Simulation summary

Compound & Space group & System & Method & Remark & Result \\
\hline
Al2SiTe & I-42d, tetragonal & - & LDA & - & lowest zone-center optical phonon frequency (negative if imaginary) 69.99 1/cm \\
SrBa3S4 & R-3m, rhombohedral & - & r2SCAN & - & lowest zone-center optical phonon frequency (negative if imaginary) 55.32 1/cm; average high-frequency dielectric constant 4.372; direction-averaged n(0) 2.091; birefringence (ne − no) 0.003 \\
Ge2Sn2S3Se & Cm, monoclinic & - & SevenNet-l3i5 (machine-learned potential) & - & lowest zone-center optical phonon frequency (negative if imaginary) 51.01 1/cm \\
Hg3STe2 & Imm2, orthorhombic & - & r2SCAN & - & lowest zone-center optical phonon frequency (negative if imaginary) 18.12 1/cm \\
LiBiOSe & P4/nmm & -1.5% biaxial strain in the (001) plane & r2SCAN+D3(BJ) & - & lowest zone-center optical phonon frequency (negative if imaginary) 53.08 1/cm; average high-frequency dielectric constant 7.662; direction-averaged n(0) 2.768 \\
Ni5Au & P4/mmm, tetragonal & - & EAM (force field) & - & lowest zone-center optical phonon frequency (negative if imaginary) 68.08 1/cm \\
AuGePSe & R3m, rhombohedral & - & PBEsol & - & lowest zone-center optical phonon frequency (negative if imaginary) 24.65 1/cm \\
AgLiHgSiS4 & I-4, tetragonal & cell parameters taken from AgLiHgSiSe4 & PBEsol & - & lowest zone-center optical phonon frequency (negative if imaginary) 36.79 1/cm \\
Rb2CsNbO4 & I-42m & - & SG4 & - & lowest zone-center optical phonon frequency (negative if imaginary) 48.16 1/cm; average high-frequency dielectric constant 2.712; direction-averaged n(0) 1.647; birefringence (ne − no) -0.034 \\
ZnSiO3 ilmenite & - & -1.5% [1-100] uniaxial strain & MACE-MPA-0 (machine-learned potential) & - & lowest zone-center optical phonon frequency (negative if imaginary) 127.8 1/cm \\
Ta3Ni & P4/mmm, tetragonal & - & rev-vdW-DF2 & - & lowest zone-center optical phonon frequency (negative if imaginary) 78.66 1/cm \\
Pd2CuAl & I4/mmm & - & r2SCAN & - & lowest zone-center optical phonon frequency (negative if imaginary) 119.4 1/cm \\
C5N4 & R3c, rhombohedral & at a pressure of 1 GPa & MACE-MPA-0+D3(BJ) (machine-learned potential) & - & lowest zone-center optical phonon frequency (negative if imaginary) 19.91 1/cm \\
ZnMoO4 & C2/c, monoclinic & - & PBEsol & - & lowest zone-center optical phonon frequency (negative if imaginary) -66.11 1/cm; average high-frequency dielectric constant 5.496; direction-averaged n(0) 2.344 \\
Ba3Lu2O7 & I4/mmm, tetragonal & at a pressure of 3 GPa & r2SCAN & - & lowest zone-center optical phonon frequency (negative if imaginary) 60.98 1/cm \\
TeCl3 & Cm & at 2 GPa & MACE-MPA-0+D3(BJ) (machine-learned potential) & - & lowest zone-center optical phonon frequency (negative if imaginary) 24.05 1/cm \\
GaO & Imm2, orthorhombic & - & r2SCAN & - & lowest zone-center optical phonon frequency (negative if imaginary) 138.9 1/cm \\
Al5P2As3 & C2, monoclinic & - & GFN1-xTB (tight binding) & - & lowest zone-center optical phonon frequency (negative if imaginary) 95.99 1/cm \\
B2CTe & I-42d, tetragonal & - & SevenNet-l3i5 (machine-learned potential) & doubtful: it relaxed to a cell whose proportions differ from the given one's by over 8% & lowest zone-center optical phonon frequency (negative if imaginary) 165.8 1/cm \\
TaSe2 & R-3m, rhombohedral & biaxially strained by +3% in the (0001) plane, cell otherwise fixed & r2SCAN+D3(BJ) & - & lowest zone-center optical phonon frequency (negative if imaginary) 142.0 1/cm \\
L12 TaRh3 & - & - & PBEsol+SOC & - & lowest zone-center optical phonon frequency (negative if imaginary) 131.5 1/cm \\
RbSeO4 & P-1 & - & HSE06 & - & lowest zone-center optical phonon frequency (negative if imaginary) 41.36 1/cm \\
PbSi7C2Ge6 & Imm2, orthorhombic & - & PBEsol & - & lowest zone-center optical phonon frequency (negative if imaginary) 19.99 1/cm \\
BaSrNi2Si2 & P4mm, tetragonal & - & HSE06 & - & lowest zone-center optical phonon frequency (negative if imaginary) 68.64 1/cm \\